First-principles data

Q: What does r2SCAN+rVV10 give for Pb2ZrTiO6 (space group Pmm2) (-1.5% biaxial strain in the (001) plane) (remark: doubtful)?
A: The harmonic mean of the directional hole effective masses is 0.519 m_0.

Q: What does BEEF-vdW give for La3Y2LuO9 (space group P3m1) (remark: doubtful)?
A: The harmonic mean of the directional hole effective masses is 4.916 m_0.

Task: estimate the vdW-DF3-opt2 result for MgZn4S4Se (space group Imm2).
Answer: harmonic mean of the directional hole effective masses 0.429 m_0

Task: estimate the GGA-PBEsol result for In2WO6 (space group C2/m).
Answer: harmonic mean of the directional hole effective masses 1.592 m_0

Q: What does r2SCAN+D3(BJ) give for C9H7P3 (space group P-1) (+2% biaxial strain in the (001) plane)?
A: The harmonic mean of the directional hole effective masses is 2.137 m_0, the strain energy is 0.435 meV/atom and the mean in-plane stress σ_∥ (positive = tensile) is 0.262 GPa.

Q: What does GGA-PBEsol give for RbLiH2Br2Cl2 (space group C2) (uniaxially strained by +2.4% along [010])?
A: The harmonic mean of the directional hole effective masses is 1.364 m_0.

Q: What does r2SCAN+rVV10 give for SnGeO3 (space group R-3) (+2% uniaxial strain along [11-20], other dimensions held)?
A: The harmonic mean of the directional hole effective masses is 0.515 m_0, the strain energy is 3.321 meV/atom and the stress along the uniaxial loading direction (positive for tension) is 4.029 GPa.

Task: estimate the r²SCAN result for NbVO5 (space group P4/nmm) (uniaxially strained by -1% along [001]) (remark: doubtful).
Answer: harmonic mean of the directional hole effective masses 1.993 m_0

Q: What does GGA-PBEsol give for AlSn2TaO6 (space group Fm-3m)?
A: The harmonic mean of the directional hole effective masses is 0.352 m_0 and the median energy of optical transitions is 5.192 eV.

Task: estimate the HSE result for MgC2 (space group P42/mnm) (+3% biaxial strain in the (100) plane) (remark: doubtful).
Answer: harmonic mean of the directional hole effective masses 1.925 m_0

Q: What does HLE17 give for Ge2BiNbO6 (space group R3)?
A: The harmonic mean of the directional hole effective masses is 0.926 m_0.

Q: What does r²SCAN give for C6H11NO2 (space group Pna21) (under an applied pressure of 6 GPa) (remark: doubtful)?
A: The harmonic mean of the directional hole effective masses is 1.634 m_0.